Formula & Space group & Theory & Result \\
\hline
K₅O₂Cl & I4/mcm & r2SCAN shifted to the HSE06 gap & theoretical energy difference ΔE (absorption onset minus band gap) 0.03 eV; direct-transition absorption onset at α = 10 × 10⁴ cm⁻¹ 3.39 eV; direct-transition absorption coefficient α(589 nm) 0.00 per μm; ideal solar cell efficiency for a 0.5 μm thick absorber with direct absorption only 15.3 % \\
Sr₂Ca₂Zn & I4/mmm & DFT-r2SCAN & Im ε_inter at ħω = 0.5 eV 65; Im ε_inter at ħω = 0.75 eV 39; Im ε_inter at ħω = 1 eV 20; Im ε_inter at ħω = 1.25 eV 17; Im ε_inter at ħω = 1.5 eV 9.9; Im ε_inter at ħω = 2 eV 4.2 \\